First-principles data

r2SCAN+rVV10 run on Ca8PbBi5 (#82) finished: enthalpy of formation = -0.96 eV atom⁻¹
r2SCAN run on Sc2Rh3Ge5 (Cmc21) finished: smallest zone-centre mode Grüneisen parameter γi (ω > 50 cm⁻¹) = 0.36, Grüneisen parameter γ of the highest Γ-point mode = 1.60, dω/dP of the highest-frequency Γ-point mode = 3.23 cm⁻¹ per GPa, ω_max(Γ) without LO-TO splitting = 281 cm⁻¹, Raman pressure coefficient ∂ω/∂p (highest-frequency Raman line) = 3.23 cm⁻¹ per GPa, B (hydrostatic compression) = 139 GPa
r2SCAN run on orthorhombic LuGaO3 finished: net spin moment = 0.00 μ_B/atom
r2SCAN run on Ca7Ge3N2 (#65), (100) face finished: WF = 2.49 eV